Simulation summary

crystal  symmetry  system  method  remark  distance from the B atom to its nearest neighbour, O (charge +3) [Å]  displacement of the B atom from the lattice site (charge +3) [Å]
rhombohedral zinc indium gallium oxide ZnInGaO₄  R3m, no. 160  B_{In} center  DFT-HSE06  this charge state isn't settled  1.48  0.76